r2SCAN run on Ni segregated at the Σ3 (111)[1-10] symmetric tilt grain boundary in fcc Cu, Cu-site substitution, d = 2.1 Å from the GB plane, GB area per solute 0.66 nm² (remark: this method missed its lab check) finished: impurity segregation energy with respect to the substitutional position in bulk Cu (negative = attractive) = 0.01 eV